Computed values

| formula | symmetry | functional | result |
|---|---|---|---|
| Sc2O2Te | I4/mmm | rSCAN | computed direct gap Eg,dir 1.954 eV |
| Al8P2N3Sb3 | P3m1 | DFT (r2SCAN) | heat of formation -0.4 eV per atom |